{"compound": "BaIrPtS2O4", "space_group": "C2", "method": "SevenNet-0 (machine-learned potential)", "remark": "doubtful: the cell and its end members may not have kept one structure", "mixing enthalpy with respect to P312 BaIrPtO₆ and P312 BaIrPtS₆ [meV atom⁻¹]": 111.4}